DFT results

A complex of Si replacing Hf and Si replacing Hf in m-hafnium oxide (charge +1, spin 1/2, about C1 symmetry, nucleus: Hf with 7 O at 2.01 to 2.27 Å, 2.27 Å from the atom with the most spin) was studied in r2SCAN on HSE06 geometries (remark: the isotropic part lacks core polarization), where its ¹⁷⁷Hf Fermi contact hyperfine interaction equals -18.9 MHz and its dipolar ¹⁷⁷Hf hyperfine coupling constant T (A∥ = a_iso + 2T) equals -0.94 MHz.